We ran r2SCAN meta-GGA on Lu2ZrO5 in I-4m2 and found that its density is 8.24 g/cm³, its energy above competing phases is 150 meV/atom and its cohesive energy is 7.25 eV/atom.

We ran r2SCAN+rVV10 on NbFe2 in P6222 and found that its density is 8.08 g/cm³, its energy above competing phases is 232 meV/atom, its cohesive energy is 5.34 eV/atom and its states at Fermi level is 0.84 per eV per atom.

When Sr2HfVC2N2 in P63/mmc, hexagonal is calculated with r2SCAN meta-GGA, the density is 6.83 g/cm³, the energy above competing phases is 185 meV/atom, the cohesive energy is 5.77 eV/atom and the states at Fermi level is 0.15 per eV per atom.

We ran r2SCAN meta-GGA on ScSi3N5 in P21/m, monoclinic and found that its density is 3.40 g/cm³, its energy above competing phases is 77 meV/atom and its cohesive energy is 6.07 eV/atom.

We ran r2SCAN meta-GGA on Zn2RhO4 in Imma, orthorhombic (no spin) and found that its density is 6.52 g/cm³, its cohesive energy is 4.10 eV/atom and its states at Fermi level is 0.731 per eV per atom.

When Ga2SiO3 in P21 is calculated with r2SCAN meta-GGA, the density is 4.11 g/cm³, the energy above competing phases is 69 meV/atom, the cohesive energy is 5.18 eV/atom and the states at Fermi level is 0.04 per eV per atom.

When Cu2PF in P-1, triclinic is calculated with r2SCAN+rVV10, the density is 5.60 g/cm³, the energy above competing phases is 89 meV/atom, the cohesive energy is 4.00 eV/atom and the states at Fermi level is 0.24 per eV per atom.

When Bi2Ge2S5 in R-3m, rhombohedral is calculated with r2SCAN+rVV10, the density is 5.30 g/cm³, the energy above competing phases is 138 meV/atom and the cohesive energy is 3.42 eV/atom.